With DFT-PBE, we obtain for tetragonal Bi1 K2 O6 Ta1 (space group P4/mmm) (remark: without LO-TO splitting) a top zone-centre optical mode of 654 cm^-1.
With DFT-r2SCAN, we obtain for TlNaPb2I6 (space group P4/mmm) (remark: doubtful: it includes the strain energy of another functional's geometry) a ΔE<sub>f</sub> of -0.85 eV atom⁻¹.
Calculations on GeSi3O8 (space group P3) (-0.8% uniaxial strain along [0001]) with DFT-PBEsol yield a hole effective mass (harmonic mean over directions) of 1.889 mₑ, a ΔE vs. the undeformed cell of 0.652 meV/atom and a uniaxial stress (tension positive) of -1.558 GPa.
With DFT-PBEsol, we obtain for rhombohedral Mg1 Ni1 O6 Ti2 (space group R3) (+2% equibiaxial strain in (0001)) a lattice parameter a of 5.120 angstrom, a c of 13.53 angstrom, a density of 4.456 g/cm^3, an average nearest-neighbor distance of 1.917 angstrom, a shortest Ti nearest-neighbour distance of 1.880 angstrom and a maximum distance from Ti to its first-shell neighbors of 2.109 angstrom.